Calculated properties

When the reaction cyclo[C(CH2CH3)(O)CHCHCHCHCH]* → PhEt* + O* on Mo(321) (PhEt: ethylbenzene) is calculated with r2SCAN+rVV10//rev-vdW-DF2 (remark: not checked against measurements), the reaction energy (each species adsorbed separately) is -1.63 eV.